Calculated properties

| compound | symmetry | case | functional | remark | result | experiment |
|---|---|---|---|---|---|---|
| LiYPtPb | F-43m | - | vdW-DF-cx | - | formation energy per atom -0.74 eV atom⁻¹ | - |
| LaPtZn | P6̄m2 | - | PBEsol | - | mean density of states in a window of roughly ±0.2 eV centred on E_F 0.634 states/eV per atom; mean magnitude of the group velocity on the Fermi surface 4.748 10⁵ m/s; shear modulus (VRH average) 14.76 GPa; aggregate Young's modulus Y (VRH) 42.04 GPa; C11 138.8 GPa; C12 127.2 GPa | - |
| PbSn₂Te₃ | Immm | - | r2SCAN | - | lattice constant a 4.543 Å; cell parameter along the b axis 6.428 Å; lattice constant c 13.64 Å; crystal density 6.895 g/cm^3; average distance from each atom to its closest neighbor 3.189 Å; mean separation ⟨d⟩ between tellurium and its 6 closest neighbors 3.215 Å | - |
| YHBr₂ | P6₃/mmc | - | HSE06+D3 | - | calculated E_g 4.70 eV | - |
| RhSn2 | Fm-3m | - | HSE06 | - | mean density of states in a window of roughly ±0.2 eV centred on E_F 0.303 states/eV per atom; mean magnitude of the group velocity on the Fermi surface 10.35 10⁵ m/s | - |
| ordered Ba₀.₅Sr₀.₅CO₃ | Pm | - | PBEsol | - | harmonic mean of the directional hole effective masses 2.246 m0; shear modulus (VRH average) 23.18 GPa; aggregate Young's modulus Y (VRH) 61.21 GPa; Γ-point frequency of the computational cell's topmost phonon branch 1441 cm⁻¹; energy of mixing ΔE_mix (reference states: BaCO₃ and SrCO₃, both in space group P21/m) 8.865 meV per atom; Voigt-Reuss-Hill Poisson ratio ν_VRH 0.320 | - |
| In2AlAsSb2 | I-4m2 | - | PBEsol | - | lowest ω_opt(Γ) (< 0 if imaginary) 44.29 cm⁻¹; directionally averaged lattice thermal conductivity κ_L at room temperature 11.96 W/(m·K); phonon thermal conductivity perpendicular to the c-axis at room temperature 13.00 W/(m·K); isotopically pure lattice thermal conductivity κ_pure at room temperature, averaged over x, y and z 12.02 W/(m·K) | - |
| RhPb₂ | Fm3̄m | - | PET-OMAD-S (machine-learned potential) | - | lowest ω_opt(Γ) (< 0 if imaginary) 102.3 cm⁻¹ | - |
| NiAs-type AlP | P63/mmc | at 8 GPa | GFN1-xTB (tight binding) | - | volume 16.2 A^3/atom | - |
| YBi3O4Se2 | Amm2 | - | PBEsol | - | harmonic mean of the directional hole effective masses 0.500 m0; shear modulus (VRH average) 36.93 GPa; aggregate Young's modulus Y (VRH) 96.78 GPa; Γ-point frequency of the computational cell's topmost phonon branch 520.3 cm⁻¹; energy of mixing ΔE_mix (reference states: Bi₂O₂Se and Y₂O₂Se, both in space group I4/mmm) 7.113 meV per atom; Voigt-Reuss-Hill Poisson ratio ν_VRH 0.310 | - |
| ordered TiRhAs₀.₅P₀.₅ | P4̄m2 | - | PBEsol | doubtful | relative permittivity ε_r (electronic contribution, averaged over directions) 18.05; zero-frequency electronic refractive index (directional average) 4.248 | - |
| NiGa₂Se₄ | I4̄2m | - | HSE06 | - | total magnetic moment per atom 0.00 μB per atom | - |
| A15 Ti3Ir | Pm-3n | +3.6% biaxial strain in the (001) plane | r2SCAN+D3(BJ)-ATM | - | mean density of states in a window of roughly ±0.2 eV centred on E_F 1.030 states/eV per atom; strain energy 8.450 meV per atom; mean biaxial stress (tension positive) 3.561 GPa | - |
| BaInSiH | P3m1 | on the lattice of BaInGeH | mTASK | - | calculated E_g 1.30 eV | - |
| silicon monophosphide (SiP) | R3m | - | r2SCAN+rVV10 | - | formation energy per atom -0.17 eV atom⁻¹ | SiP (Cmc21): formation enthalpy -62 kJ/mol (298 K, relative to white phosphorus) |
| CaSn2Te3 | Immm | - | LDA | - | volume 30.8 A^3/atom | - |